First-principles data

rev-vdW-DF2//r2SCAN+rVV10 gives the reaction [C4H9O3P]H* + HfCp2Me2 → [C4H9O3P]Hf(C5H5)2Me* + CH4 (HfCp2Me2 = bis(cyclopentadienyl)dimethylhafnium) at a full inhibitor layer of butylphosphonic acid (bound by BuPO3H2 + OH* → PC4H10O3* + H2O; 3.4 per nm²), less one molecule per cell, on amorphous SiO2 with 4.1 OH per nm² (1.45 nm² cell) (remark: not checked against measurements; one patch of a glass that a learned potential made; the slab has a lower form) a transition-state energy (relative to the separated reactants) of -0.05 eV, an activation barrier (from the adsorbed state) of 0.71 eV, a reaction energy (from the separated reactants to the adsorbed products) of -2.70 eV and a reaction energy (from the separated reactants to the separated products) of -2.44 eV.